Simulation summary

[r2SCAN+rVV10] ZnPtC4N4 [P42/mcm, tetragonal]: crystal elongation from the Wulff construction = 1, flatness of the equilibrium crystal habit = 1.09, Wulff area ratio A_{hkl}/A_total for the dominant form = 100 %, ⟨γ⟩_Wulff = 0.40 J m⁻², formation energy of a 5-nanometer particle = 0.191 eV atom⁻¹, equilibrium morphology sphericity = 0.84
[DFT (r2SCAN)] HfPt5Si [P4/mmm]: crystal elongation from the Wulff construction = 1, flatness of the equilibrium crystal habit = 1.17, ⟨γ⟩_Wulff = 1.95 J m⁻², formation energy of a 5-nanometer particle = -0.788 eV atom⁻¹, equilibrium morphology sphericity = 0.93
[r2SCAN+rVV10] Au5Pb [P-62m] (remark: with most of the surface rearranged): crystal elongation from the Wulff construction = 1.06, flatness of the equilibrium crystal habit = 1, Wulff area ratio A_{hkl}/A_total for the dominant form = 42 %, ⟨γ⟩_Wulff = 0.91 J m⁻², formation energy of a 5-nanometer particle = 0.164 eV atom⁻¹, equilibrium morphology sphericity = 0.96
[r2SCAN+rVV10] KAu6In4 [P-6]: crystal elongation from the Wulff construction = 1.06, flatness of the equilibrium crystal habit = 1, Wulff area ratio A_{hkl}/A_total for the dominant form = 24 %, ⟨γ⟩_Wulff = 0.844 J m⁻², formation energy of a 5-nanometer particle = -0.121 eV atom⁻¹, equilibrium morphology sphericity = 0.98
[r2SCAN+rVV10] K2SrTa2O7 [I4/mmm]: crystal elongation from the Wulff construction = 1, flatness of the equilibrium crystal habit = 2.99, Wulff area ratio A_{hkl}/A_total for the dominant form = 62 %, ⟨γ⟩_Wulff = 0.66 J m⁻², formation energy of a 5-nanometer particle = -2.967 eV atom⁻¹, equilibrium morphology sphericity = 0.73
[r2SCAN+rVV10] YScO3 [Pnma]: crystal elongation from the Wulff construction = 1.03, flatness of the equilibrium crystal habit = 1.03, Wulff area ratio A_{hkl}/A_total for the dominant form = 60 %, ⟨γ⟩_Wulff = 1.613 J m⁻², formation energy of a 5-nanometer particle = -3.760 eV atom⁻¹, equilibrium morphology sphericity = 0.93
[DFT (r2SCAN)] Sc4Ge3 [I-43d, cubic]: crystal elongation from the Wulff construction = 1, flatness of the equilibrium crystal habit = 1, ⟨γ⟩_Wulff = 1.456 J m⁻², formation energy of a 5-nanometer particle = -0.705 eV atom⁻¹, equilibrium morphology sphericity = 0.98
[r2SCAN+rVV10] VScSi [P4/nmm, tetragonal]: crystal elongation from the Wulff construction = 1, flatness of the equilibrium crystal habit = 1.48, Wulff area ratio A_{hkl}/A_total for the dominant form = 42 %, ⟨γ⟩_Wulff = 1.816 J m⁻², formation energy of a 5-nanometer particle = -0.446 eV atom⁻¹, equilibrium morphology sphericity = 0.90
[DFT (r2SCAN)] Co21Cr2B6 [Fm-3m, cubic]: crystal elongation from the Wulff construction = 1, flatness of the equilibrium crystal habit = 1, ⟨γ⟩_Wulff = 2.63 J m⁻², formation energy of a 5-nanometer particle = 0.117 eV atom⁻¹, equilibrium morphology sphericity = 0.98
[r2SCAN+rVV10] Sr3Sb2Te2S4 [R-3m, rhombohedral]: crystal elongation from the Wulff construction = 1, flatness of the equilibrium crystal habit = 3.34, Wulff area ratio A_{hkl}/A_total for the dominant form = 59 %, ⟨γ⟩_Wulff = 0.30 J m⁻², formation energy of a 5-nanometer particle = -1.327 eV atom⁻¹, equilibrium morphology sphericity = 0.70
[DFT (r2SCAN)] TiNi4P2 [P42/mnm]: crystal elongation from the Wulff construction = 1, flatness of the equilibrium crystal habit = 1.06, ⟨γ⟩_Wulff = 1.874 J m⁻², formation energy of a 5-nanometer particle = -0.554 eV atom⁻¹, equilibrium morphology sphericity = 0.95
[DFT (r2SCAN)] CoGa2F9 [C2/m]: crystal elongation from the Wulff construction = 1.05, flatness of the equilibrium crystal habit = 1.22, ⟨γ⟩_Wulff = 0.623 J m⁻², formation energy of a 5-nanometer particle = -2.546 eV atom⁻¹
[rev-vdW-DF2] Nb5Se2 [I4/mmm, tetragonal]: crystal elongation from the Wulff construction = 1, flatness of the equilibrium crystal habit = 5.87, Wulff area ratio A_{hkl}/A_total for the dominant form = 75 %, ⟨γ⟩_Wulff = 0.59 J m⁻², formation energy of a 5-nanometer particle = -0.303 eV atom⁻¹, equilibrium morphology sphericity = 0.58
[r2SCAN+rVV10] Mn2Sr2O5 [Pbam, orthorhombic]: crystal elongation from the Wulff construction = 1.01, flatness of the equilibrium crystal habit = 1.06, Wulff area ratio A_{hkl}/A_total for the dominant form = 23 %, ⟨γ⟩_Wulff = 1.447 J m⁻², formation energy of a 5-nanometer particle = -2.565 eV atom⁻¹, equilibrium morphology sphericity = 0.96
[r2SCAN+U] MnSiF6 [R-3, rhombohedral]: crystal elongation from the Wulff construction = 1.081, flatness of the equilibrium crystal habit = 1, Wulff area ratio A_{hkl}/A_total for the dominant form = 99 %, ⟨γ⟩_Wulff = 0.41 J m⁻², formation energy of a 5-nanometer particle = -3.239 eV atom⁻¹, equilibrium morphology sphericity = 0.81
[DFT (r2SCAN)] Ta2NiBa3O9 [P-3m1, trigonal]: crystal elongation from the Wulff construction = 1, flatness of the equilibrium crystal habit = 1.178, Wulff area ratio A_{hkl}/A_total for the dominant form = 44 %, ⟨γ⟩_Wulff = 1.12 J m⁻², formation energy of a 5-nanometer particle = -2.934 eV atom⁻¹, equilibrium morphology sphericity = 0.95
[DFT (r2SCAN)] SnV7 [I4/mmm, tetragonal]: crystal elongation from the Wulff construction = 1, flatness of the equilibrium crystal habit = 1.21, Wulff area ratio A_{hkl}/A_total for the dominant form = 26 %, ⟨γ⟩_Wulff = 2.11 J m⁻², formation energy of a 5-nanometer particle = 0.177 eV atom⁻¹, equilibrium morphology sphericity = 0.95
[DFT (r2SCAN)] Ir3Cr [Pm-3m, cubic]: crystal elongation from the Wulff construction = 1, flatness of the equilibrium crystal habit = 1, Wulff area ratio A_{hkl}/A_total for the dominant form = 55 %, ⟨γ⟩_Wulff = 2.84 J m⁻², formation energy of a 5-nanometer particle = 0.063 eV atom⁻¹, equilibrium morphology sphericity = 0.94
[r2SCAN+rVV10] V2SrO5 [Pmmn, orthorhombic]: crystal elongation from the Wulff construction = 1.152, flatness of the equilibrium crystal habit = 1.04, Wulff area ratio A_{hkl}/A_total for the dominant form = 36 %, ⟨γ⟩_Wulff = 1.05 J m⁻², formation energy of a 5-nanometer particle = -2.841 eV atom⁻¹, equilibrium morphology sphericity = 0.91
[r2SCAN+rVV10] Th5BSb4 [I4/m, tetragonal]: crystal elongation from the Wulff construction = 1, flatness of the equilibrium crystal habit = 1.091, Wulff area ratio A_{hkl}/A_total for the dominant form = 52 %, ⟨γ⟩_Wulff = 0.90 J m⁻², formation energy of a 5-nanometer particle = -0.623 eV atom⁻¹, equilibrium morphology sphericity = 0.83
[r2SCAN+rVV10] YbAgSn [P-6m2]: crystal elongation from the Wulff construction = 1, flatness of the equilibrium crystal habit = 1.19, ⟨γ⟩_Wulff = 1.161 J m⁻², formation energy of a 5-nanometer particle = -0.393 eV atom⁻¹, equilibrium morphology sphericity = 0.95
[DFT (r2SCAN)] Zr2Hf2N3 [C2/m, monoclinic]: crystal elongation from the Wulff construction = 1.03, flatness of the equilibrium crystal habit = 1.034, Wulff area ratio A_{hkl}/A_total for the dominant form = 64 %, ⟨γ⟩_Wulff = 1.71 J m⁻², formation energy of a 5-nanometer particle = -1.476 eV atom⁻¹, equilibrium morphology sphericity = 0.83
[DFT (r2SCAN)] theta-Ni2Si: crystal elongation from the Wulff construction = 1.03, flatness of the equilibrium crystal habit = 1, Wulff area ratio A_{hkl}/A_total for the dominant form = 36.1 %, ⟨γ⟩_Wulff = 1.94 J m⁻², formation energy of a 5-nanometer particle = -0.318 eV atom⁻¹, equilibrium morphology sphericity = 0.96
[DFT (r2SCAN)] Hf5Si3 [P63/mcm, hexagonal]: crystal elongation from the Wulff construction = 1, flatness of the equilibrium crystal habit = 1.14, Wulff area ratio A_{hkl}/A_total for the dominant form = 33 %, ⟨γ⟩_Wulff = 2.12 J m⁻², formation energy of a 5-nanometer particle = -0.484 eV atom⁻¹, equilibrium morphology sphericity = 0.96